| crystal | space group | case | functional | remark | result |
|---|---|---|---|---|---|
| Si0.5Ge0.5(100), with OH on each dimer's Si and H on its Ge, on alternate sides of the row | - | band of the Mo-Cl stretch of Cl bonded to Mo (mixed with the skeletal bend at Mo bonded to Cl and three O; one mode per cell) at the reacting site after the step O-H* + MoO2Cl2 → O-MoO2Cl* + HCl, 1.2 nm² cell | DFT-PBEsol | not checked against measurements; one random arrangement of the alloy; the product may have lower forms | infrared band strength per cell for out-of-plane polarisation 42 km/mol |
| one Nb atom on free-standing monolayer 1H-MoTe2 with O in place of one Te of the upper face | - | at the transition state for passing through | r²SCAN+rVV10 | the spin state depends on the k-mesh; the top is a crossing of two electronic states | Hirshfeld atomic spin moment, Nb 2.26 μB; total magnetization 5 μB |
| bulk LaCl3 | P63/m | etch reaction LaCl3(s) + 3 iPrOH(g) → La(OiPr)3(g) + 3 HCl(g) | r²SCAN+rVV10 | - | ΔE_rxn per atom removed (overall reaction) 5.28 eV |
| bare GaN(10-10) | - | ordered monolayer of the sulfonic acid C4H10O3S (R-SO3H → RSO3* + H*, R = butyl, H* on a surface anion), 4.06 molecules per nm², 2 per cell | optB88-vdW on rev-vdW-DF2 geometries | not checked against measurements | energy change per molecule on reaction of the gas with the uncoated surface (negative if energy is released) -3.99 eV |
| clean Al(111) | - | reaction B2H6 → H* + B2H5* (dissociative adsorption), 1.10 nm² simulation cell | transition-state theory on rev-vdW-DF2//r²SCAN+rVV10 | r2SCAN+rVV10 missed its lab check on barriers | log₁₀ of the first-order rate constant for reaction from the adsorbed state, in s⁻¹, at 300 °C 3.9; log₁₀ of the first-order rate constant for reaction from the adsorbed state, in s⁻¹, at 400 °C 5.1 |
| clean (100) surface of TiN | - | one impact of a neutral 5 eV O atom, normally incident, impact parameters 1.08 Å (N, at the top) and 1.12 Å (Ti, 0.2 Å below the top), 0 K, depth zero at the highest host atom, positive inward, negative outward | r²SCAN molecular dynamics | one trajectory, not a mean | depth z of the projectile 1.1 fs into the simulation -2.81 Å; depth z of the projectile 8.7 fs into the simulation -2.18 Å; depth z of the projectile 15.5 fs into the simulation -1.54 Å; depth z of the projectile 23.1 fs into the simulation -0.90 Å; depth z of the projectile 24.1 fs into the simulation -0.85 Å; depth z of the projectile 34.8 fs into the simulation -0.93 Å |
| Sc in place of Zr at the 180° domain wall on (010) in polar orthorhombic (Pca21) ZrO2 | - | with the tetragonal pattern reversed and the polar layers in register, which is locally Pbca, charge -1, defect at (0, 0, 0) of the non-polar parent's cell, one defect per 54 Å² of wall, wall moving with oxygen crossing the cation plane | PBEsol on r²SCAN+rVV10 geometries | not checked against measurements | pristine-wall migration barrier for the same area of wall 0.650 eV |
| individual nickel atom adsorbed on the (110) surface of tungsten under an equibiaxial compressive strain of 1.5% | - | - | transition-state theory on PBEsol with r²SCAN+rVV10's prefactor | not checked against measurements | single-path hopping rate in the most favourable direction at 25 °C 2900 s⁻¹; single-path hopping rate in the most favourable direction at 100 °C 160000 s⁻¹; single-path hopping rate in the most favourable direction at 250 °C 1.5e+07 s⁻¹; single-path hopping rate in the most favourable direction at 400 °C 1.8e+08 s⁻¹ |